Simulation summary

FO7W3 [Cmmm, no. 65] by r2SCAN+U => formation energy per atom -2.19 eV/atom
CuNa2O10Si4 [P-1, no. 2] by r2SCAN meta-GGA => hole effective mass at 2° from the a axis 16 m0, hole effective mass at 8° from the c axis 49 m0
In4Mg15Sn [P4/mmm, no. 123] by r2SCAN meta-GGA => total DOS at the Fermi energy calculated with SOC 0.38 per eV per atom
zirconium silicon telluride (ZrSiTe) [P4/nmm, no. 129] by r2SCAN+rVV10 => resistivity–mean free path product along the worst axis 128 ×10⁻¹⁶ Ω m²